First-principles data

Crystal	Theory	Remark	Result
tetragonal tin monophosphide	RPBE	not checked against measurements	squared Drude plasma frequency (ħω_p)² along a 69.9 eV²; squared Drude plasma frequency (ħω_p)² along c 6.60 eV²
c-C(CH₂)CHCHCHCH/Ir(211)	rev-vdW-DF2	this method missed its lab check on binding energies	Gibbs adsorption energy within the harmonic approximation at 200 °C and 10 Pa -2.59 eV; Gibbs adsorption energy within the harmonic approximation at 300 °C and 10 Pa -2.30 eV; Gibbs adsorption energy within the harmonic approximation at 400 °C and 10 Pa -2.00 eV